formula	symmetry	system	functional	remark	CBM depth below vacuum [eV]
CsK2AsO4	I-42m	(100) surface, 9.6 Å film	DFT (PBEsol)	-	2.26
(11-20) Sr2ScBiO6 surface	R-3	8.7 Å thick layer	r2SCAN meta-GGA	-	4.62
(010) BeHgS2 surface	Pmn2_1	7.6 Å thick layer	TM	-	3.84
Y2Ge3N4O3	-	(100)-oriented film, thickness ≈ 8 Å, indices referred to the ordered cell	MS-B86bl	-	3.50
Hf2SnS5Se	-	v_Hf (q = 0) defect (next to 6 S) in a sheet, supercell of 27 atoms	r2SCAN meta-GGA	doubtful	5.14
CuSO4	P2_1/m	two-dimensional (2D) nanosheet, 3 ML	r²SCAN+D4	not the ground state	6.60
ordered W0.5Mo0.5SSe	P2/m	two-dimensional (2D) nanosheet, 2 ML	HISS+SOC	-	3.52
CaCdI4	C2/m	two-dimensional (2D) nanosheet, 2 ML	DFT-LDA	-	4.45
SrScSn	P4/nmm	(100) surface, 9.5 Å film	HSE06 hybrid DFT	-	2.88
AgAlO2	Pna21	(100) surface, 13.4 Å film	HSE06 hybrid DFT	-	4.16
(100) SrIn2I4 surface	C2/m	12.2 Å thick layer	DFT (PBEsol)	-	3.26
(100) BaCdAsF surface	P4/nmm	10.9 Å thick layer	WC	-	2.47
(11-20) ordered In0.25Al0.75As0.5Sb0.5 surface	P3m1	6.4 Å thick layer	optB88-vdW	-	4.56
(100) BaAl2S4 surface	P4/nbm	15.3 Å thick layer	r2SCAN meta-GGA	-	2.49
CaMgSb2	Pmmn	(100) surface, 8.7 Å film	r2SCAN meta-GGA	-	3.64
TlOCl	Pmmn	sheet, 1 layer	HSE06+D3	-	6.11